{"formula": "amorphous In-Ga-Zn oxide (In:Ga:Zn = 3:1:1)", "case": "metal with a share of the trapped electrons at an O vacancy holding one H (charge -1; with two electrons trapped on metals)", "xc": "r²SCAN ΔSCF", "remark": "not checked against measurements; a learned potential made the glass; most sites may ionize in a larger cell; some sites aren't minima in HSE06; some sites include a lasting rearrangement of the glass; most sites are probably less stable than at charge +1", "intersite spread in the chemical shift of the Ga 2p photoelectron binding energy (1σ, restricted to the 14 sites where that atom is Ga) [eV]": 0.31}
{"formula": "non-crystalline In–Ga–Zn oxide with [In]:[Ga]:[Zn] = 1:3:6", "case": "nearest metal to an H on metal at an O vacancy holding two H (charge +2)", "xc": "LAK ΔSCF on r²SCAN geometries", "remark": "not checked against measurements; a learned potential made the glass; some sites aren't minima in HSE06; some sites include a lasting rearrangement of the glass", "intersite spread in the chemical shift of the Ga 2p photoelectron binding energy (1σ, restricted to the 6 sites where that atom is Ga) [eV]": 0.21}
{"formula": "non-crystalline In–Ga–Zn oxide with [In]:[Ga]:[Zn] = 1:3:2", "case": "metal with a share of the trapped electrons at interstitial H (charge -1; with two electrons trapped on metals)", "xc": "r²SCAN ΔSCF", "remark": "not checked against measurements; a learned potential made the glass; some sites include a lasting rearrangement of the glass; most sites are probably less stable than at charge +1", "intersite spread in the chemical shift of the Ga 2p photoelectron binding energy (1σ, restricted to the 20 sites where that atom is Ga) [eV]": 0.27, "intersite spread in the chemical shift of the Zn 2p photoelectron binding energy (1σ, restricted to the 6 sites where that atom is Zn) [eV]": 0.27}
{"formula": "gallium zinc oxide (amorphous, 1 Ga per 1 Zn)", "case": "nearest metal to an H on metal at an O vacancy holding one H (charge -1; with two electrons trapped on metals)", "xc": "LAK ΔSCF on r²SCAN geometries", "remark": "not checked against measurements; a learned potential made the glass; some sites may ionize in a larger cell; some sites include a lasting rearrangement of the glass", "intersite spread in the chemical shift of the Ga 2p photoelectron binding energy (1σ, restricted to the 11 sites where that atom is Ga) [eV]": 0.30}
{"formula": "non-crystalline In–Ga–Zn oxide with [In]:[Ga]:[Zn] = 10:1:1", "case": "nearest metal to an H on metal at an O vacancy holding one H (charge +1)", "xc": "HSE06 ΔSCF on r²SCAN geometries", "remark": "not checked against measurements; a learned potential made the glass; some sites aren't minima in HSE06", "intersite spread in the chemical shift of the Ga 2p photoelectron binding energy (1σ, restricted to the 6 sites where that atom is Ga) [eV]": 0.29}
{"formula": "amorphous In-Ga-Zn oxide (In:Ga:Zn = 5:1:3)", "case": "nearest metal to an H on metal at an O vacancy holding one H (charge +1)", "xc": "r²SCAN ΔSCF", "remark": "not checked against measurements; a learned potential made the glass", "intersite spread in the chemical shift of the Ga 2p photoelectron binding energy (1σ, restricted to the 5 sites where that atom is Ga) [eV]": 0.23}
{"formula": "amorphous In-Ga oxide (In:Ga = 1:1)", "case": "metal with a share of the trapped electrons at interstitial H (charge -1; with two electrons trapped on metals)", "xc": "HSE06 ΔSCF on r²SCAN geometries", "remark": "not checked against measurements; a learned potential made the glass; some sites may ionize in a larger cell; most sites include a lasting rearrangement of the glass; most sites are probably less stable than at charge +1", "intersite spread in the chemical shift of the Ga 2p photoelectron binding energy (1σ, restricted to the 11 sites where that atom is Ga) [eV]": 0.35}
{"formula": "amorphous InGaZnO4 of low density (5.24 g/cm³)", "case": "nearest metal to an H on metal at an O vacancy holding one H (charge -1; with two electrons trapped on metals)", "xc": "LAK ΔSCF on r²SCAN geometries", "remark": "not checked against measurements; a learned potential made the glass; some sites may ionize in a larger cell; some sites include a lasting rearrangement of the glass; most sites are probably less stable than at charge +1", "intersite spread in the chemical shift of the Ga 2p photoelectron binding energy (1σ, restricted to the 16 sites where that atom is Ga) [eV]": 0.28}